crystal	space group	case	observed	method	remark	result
alpha-AgGaO2	#166	+1.5% isotropic strain within the (0001) plane	-	hybrid DFT (HSE06)	-	εzz (z normal to the (0001) plane) -0.508 %
rhombohedral VPbO2	#166	↑↑↓↓	-	DFT (r2SCAN)	-	electronic DOS in a window of about ±0.4 eV centered on the Fermi energy 0.494 states/eV per atom; largest on-site spin moment 1.625 Bohr magnetons
cubic Mg2GeSe4	#227	(001) biaxial strain, ε∥ = +1.5%, ε⊥ = 0	-	DFT-PBEsol	-	strain-induced change in total energy 3.933 meV/atom; mean in-plane stress σ∥ (positive = tensile) 1.829 GPa
triclinic As2S7	#2	-	-	PET-OMAD-S+D3(BJ) (machine-learned potential)	-	volume per atom 20 Å^3/atom
Zr8Cu2AsP	P4/m	at 20 GPa	-	DFT-PBEsol	-	electronic DOS in a window of about ±0.4 eV centered on the Fermi energy 0.784 states/eV per atom
monoclinic C2ZnN2Te2	#12	P = 0.5 GPa	-	rVV10	-	volume per atom 23 Å^3/atom
tetragonal Zr2GeAs3	#115	-	-	r²SCAN+rVV10	-	electronic DOS in a window of about ±0.2 eV centered on the Fermi energy 0.304 states/eV per atom
monoclinic Li5AgO4	#12	-	-	SevenNet-l3i5 (machine-learned potential)	without LO-TO splitting	highest phonon wavenumber at q = 0 (without LO–TO splitting) 602 cm⁻¹
D03 Fe3Si	-	under uniaxial strain of +2.4% in the [001] direction, other dimensions fixed	unstrained Fe3Si (DO3, Fm-3m): saturation moment per atom = 1.2 μB (extrapolated to 0 K)	DFT (r2SCAN)	-	magnetic moment per atom 1.7 Bohr magnetons per atom
TiAl3-type VPd3	-	-	-	DFT (LDA)	doubtful: it includes the strain energy of another functional's geometry	enthalpy of formation -0.2 eV atom⁻¹
trigonal PdAuP2	#164	P = 2 GPa	-	DFT (r2SCAN)	-	cell parameter a 3.750 Å; length of lattice vector c 5.493 Å; calculated density 9.069 g cm⁻³; average distance from each atom to its closest neighbor 2.527 Å; mean distance between the phosphorus site and the 6 closest atoms 2.567 Å
monoclinic CoNi2Se4	#12	-0.5% isotropic strain within the (010) plane	-	DFT (r2SCAN)	-	longest Co bond length in the first coordination shell 2.753 Å; εzz (z normal to the (010) plane) 0.439 %